Simulation summary

With Boltzmann equation in r²SCAN, with Hg's mass set to 20, we obtain for rhombohedral Cs<sub>28</sub>HgZn<sub>7</sub>P<sub>14</sub> in R-3 (temperature: 300, mass of: Hg, mass: 20.0) a relative weight of four-phonon processes in the scattering of heat-conducting phonons at 300 K after changing the mass of one atomic species (r2SCAN Boltzmann transport) of 12.3 %, a mean free path Λ<sub>50</sub> at which the normalized cumulative κ<sub>lat</sub> reaches 0.5 (r²SCAN BTE, one element's mass modified, T = 300 K) of 22.1 nm, an a-axis lattice thermal conductivity κ<sub>lat</sub> at 300 K with mass substitution on one element (r2SCAN, phonon BTE) of 0.39 W m-1 K-1, a κ<sub>L</sub> along b at 300 K (r2SCAN, phonon BTE, modified mass for one element) of 0.39 W m-1 K-1 and a c-axis lattice thermal conductivity at 300 K from the Boltzmann transport equation in r2SCAN with the atomic mass of one element altered of 0.38 W m-1 K-1.